We ran r2SCAN+rVV10 with HSE06 band edges on the trigonal SnS$_{2}$ (0001)/orthorhombic CuSbS$_{2}$ (001) heterojunction and found that its valence band offset ΔE$_{v}$ (positive if lower in CuSbS$_{2}$) is -1.28 eV and its conduction band offset ΔE$_{c}$ (positive if lower in CuSbS$_{2}$) is -0.638 eV.
When ZrSeS on WS2 is calculated with r2SCAN+rVV10 with HSE06 band edges (remark: this method failed a lab check: barrier for holes), the valence band offset ΔE$_{v}$ (positive if lower in ZrSeS) is 0.358 eV.
We ran HSE06 + spin-orbit coupling on In0.5Ga0.5As/In0.25Al0.75As0.6875Sb0.3125 on InP(001) and found that its conduction band offset ΔE$_{c}$ (positive if lower in In$_{0.5}$Ga$_{0.5}$As) is 0.906 eV, its valence band offset ΔE$_{v}$ (positive if lower in In$_{0.25}$Al$_{0.75}$As$_{0.6875}$Sb$_{0.3125}$) is 0.0116 eV, its calculated band gap E$_{g}$ of In$_{0.5}$Ga$_{0.5}$As is 0.652 eV and its calculated band gap E$_{g}$ of In$_{0.25}$Al$_{0.75}$As$_{0.6875}$Sb$_{0.3125}$ is 1.57 eV.
When tetragonal TiAl (101) deposited on tetragonal SnO$_{2}$ (101) is calculated with r2SCAN+rVV10, the shortest nearest-neighbor distance across the interface is 1.79 Å and the interfacial dipole is -0.979 eV.
We ran r2SCAN+rVV10 with HSE06 band edges on the cubic Na$_{2}$Se (110)/monoclinic As$_{2}$Se$_{3}$ (010) heterojunction, fit 2 and found that its valence band offset ΔE$_{v}$ (positive if lower in As$_{2}$Se$_{3}$) is -0.326 eV and its conduction band offset ΔE$_{c}$ (positive if lower in As$_{2}$Se$_{3}$) is 0.656 eV.
When the cubic LiBr (110)/α-Li$_{3}$N (10-10) heterojunction is calculated with r2SCAN+rVV10 with HSE06 band edges, the valence band offset ΔE$_{v}$ (positive if lower in Li$_{3}$N) is -3.73 eV and the conduction band offset ΔE$_{c}$ (positive if lower in Li$_{3}$N) is 0.394 eV.
We ran r2SCAN+rVV10 with HSE06 band edges on the cubic PrH$_{2}$ (111)/cubic Ge (111) interface, fit 3 (remark: this method failed a lab check: a barrier's change between two metals on one substrate; 4f levels left out) and found that its barrier height Φ$_{Bn}$ is 0.740 eV and its barrier height Φ$_{Bp}$ is -0.0691 eV.
We ran r2SCAN+rVV10 on InGaAl2N4 in Pmn21 and found that its bulk elastic modulus is 191 GPa.